Simulation summary

model SiOCH: methylated a-SiO2, 2.8 Si-CH3 nm⁻², 1.4 OH nm⁻², reaction O-H* + Ru(cymene)(chd) → O-Ru(chd)(cymene·H)* (Ru(cymene)(chd) = (1,3-cyclohexadiene)(p-cymene)ruthenium) at a full inhibitor layer of (dimethylamino)trimethylsilane (bound by SiMe3(NMe2) + H* → SiC3H9* + C2H7N; 0.7 per nm²), surface cell area 1.45 nm², p = 10 Pa
functional: transition-state theory on ωB97M-V//r2SCAN+rVV10
remark: not checked against measurements; an unconfirmed saddle; one patch of a glass that a learned potential made; the product can fall back, so it assumes a further step that takes 1 s; the slab may have a lower form; with estimated vibrations
log10 of the site-normalised net rate (s⁻¹) at 150 °C, parallel reactions not considered: -24.2
log10 of the site-normalised net rate (s⁻¹) at 250 °C, parallel reactions not considered: -22.5
log10 of the site-normalised net rate (s⁻¹) at 350 °C, parallel reactions not considered: -21.5